Calculated properties

Calculations on Si5C in No. 119 with mBEEF yield a N(E) within ~0.2 eV of EF of 0.027 states/eV per atom.

Calculations on GaAg5Ca in No. 119 with BEEF-vdW yield a formation energy per atom of -0.16 eV/atom.

Calculations on Ta2AgLiO6 in No. 146 with HSE yield a calculated band-gap energy of 3.87 eV.

With GGA-PBEsol, we obtain for Mn5Ru in Cmmm (remark: doubtful) a lowest optical-branch frequency at the BZ center (negative for an imaginary mode) of 148.8 cm⁻¹.

With GGA-PBEsol, we obtain for MgBa2S2I2 in No. 139 a me* of 0.48 m₀.

Calculations on SnZnK2Te4 in No. 121 with r²SCAN yield a directionally averaged hole effective mass (harmonic mean) of 0.627 m₀ and a maximum zone-centre phonon frequency ω_max of the modelled cell of 200.9 cm⁻¹.

Calculations on BiIn3O7 in No. 63 with SevenNet-0 (machine-learned potential) yield an elastic Debye temperature θD of 352.2 K.

Calculations on SnSc2CaO6 in No. 146 with HSE yield a calculated band-gap energy of 5.29 eV.

With HSE, we obtain for AgYP in No. 187 (remark: without LO-TO splitting) a highest-frequency Γ mode without LO–TO splitting of 311 cm⁻¹.

With GGA-PBEsol, we obtain for Li2CsP in No. 166 a me* of 0.25 m₀.

Calculations on cubic zinc sulphide (+4.5% shear strain between [110] and [001]) with GGA-PBEsol yield a strain energy of 5.928 meV atom⁻¹ and a shear stress component of 2.179 GPa.

Calculations on KCsP2O4 in No. 5 with TASK (remark: doubtful) yield a directionally averaged hole effective mass (harmonic mean) of 3.628 m₀.

Calculations on cobalt metaborate in No. 15 with HISS (remark: not the ground state) yield a calculated band-gap energy of 5.53 eV.

With LDA, we obtain for ZrGeO4 in Cmmm (+3% biaxial strain in the (001) plane, other dimensions held) a calculated Eg^dir of 0.900 eV.

With GGA-PBEsol, we obtain for BaAs in P-6m2 a lowest optical-branch frequency at the BZ center (negative for an imaginary mode) of 82.14 cm⁻¹.

Calculations on MoScN3 in No. 40 (+3% biaxial strain in the (100) plane) with DD-RSH-CAM yield a calculated Eg^dir of 2.482 eV.

With r²SCAN, we obtain for Al4CuCaGe2 in No. 166 (on the lattice of CaAuAl4Ge2) a N(E) within ~0.2 eV of EF of 0.203 states/eV per atom.

Calculations on HgLiCsSe2 in No. 119 with r²SCAN yield a directionally averaged hole effective mass (harmonic mean) of 0.473 m₀.

With r²SCAN, we obtain for CaBa2Cl6 in No. 189 (remark: without LO-TO splitting) a highest-frequency Γ mode without LO–TO splitting of 237 cm⁻¹.

With HSE, we obtain for BiAgF4 in No. 141 (+2.4% biaxial strain in the (001) plane) a calculated Eg^dir of 5.151 eV, a strain energy of 6.157 meV atom⁻¹ and a mean in-plane stress (negative in compression) of 2.597 GPa.

Calculations on BiAs3S2Te4 in No. 160 with PET-OMat-S+D3(BJ) (machine-learned potential) yield an atomic volume of 25.9 A^3/atom.

With optB88-vdW, we obtain for PtSr2H4 in No. 139 (-2% biaxial strain in the (001) plane) a strain energy of 3.767 meV atom⁻¹ and a mean in-plane stress (negative in compression) of -2.087 GPa.

With TASK, we obtain for Mg4GeSe5 in No. 87 a directionally averaged hole effective mass (harmonic mean) of 0.208 m₀.

With vdW-DF-cx, we obtain for CuLuGe in No. 194 (remark: doubtful: it includes the strain energy of another functional's geometry) a formation energy per atom of -0.64 eV/atom.

With r²SCAN, we obtain for Hf3ZrC2N2 in Pmm2 an atomic volume of 12.2 A^3/atom.

Calculations on Au3CuAg4P4 in No. 121 with HSE (remark: without LO-TO splitting) yield a highest-frequency Γ mode without LO–TO splitting of 307 cm⁻¹.

With vdW-DF-C09, we obtain for GaInSe2 in No. 166 an atomic volume of 23.9 A^3/atom.

Calculations on MgBa2B2O6 in No. 12 with DD-r2SCANH yield a calculated Eg^dir of 8.446 eV.

Calculations on Cu6Pt5Co in No. 189 with MACE-MPA-0 (machine-learned potential) yield an aggregate shear-wave velocity VS of 2.113 km s⁻¹ and an elastic Debye temperature θD of 295.9 K.

Calculations on Y2MgF8 in No. 12 (-1.5% uniaxial strain along [010]) with AM05 yield a calculated Eg^dir of 7.443 eV.

Calculations on Mg5InAl in P4/mmm with LDA yield a calculated band-gap energy of 0.00 eV.

With LDA, we obtain for ZnPb4S4Se in No. 160 a directionally averaged hole effective mass (harmonic mean) of 0.642 m₀.